Calculated properties

1. GdCu8Cd3GaGe3Te4Se12 (space group Pm): r2SCAN+rVV10 (remark: the magnetic order is undecided) net magnetic moment μ 0.2 μB per atom
2. ordered HgTe0.8Se0.2 (space group R3m): r2SCAN+rVV10 net magnetic moment μ 0.0 μB per atom
3. MnAlB4 (space group Pbam): r2SCAN net magnetic moment μ 0.0 μB per atom
4. SiTe2 (space group Ibam): r2SCAN net magnetic moment μ 0.0 μB per atom
5. Hf2Zr4Pb3C4 (space group P-6m2): r2SCAN net magnetic moment μ 0.0 μB per atom
6. ordered BeSe0.75S0.25 (space group I-42m): HSE06 net magnetic moment μ 0.0 μB per atom
7. NaScS2 (space group R-3m): HSE06 net magnetic moment μ 0.0 μB per atom
8. MnPt4 (space group Cmmm): r2SCAN net magnetic moment μ 1.0 μB per atom
9. ordered AlSb0.375As0.625 (space group P-42m): r2SCAN+rVV10 net magnetic moment μ 0.0 μB per atom
10. La2Ni3 (space group R-3m): r2SCAN net magnetic moment μ 0.3 μB per atom
11. Ag2HgSiTe4 (space group I-4): r2SCAN+rVV10 net magnetic moment μ 0.0 μB per atom
12. Tl4Sn5S12 (space group P-1): r2SCAN+rVV10 net magnetic moment μ 0.0 μB per atom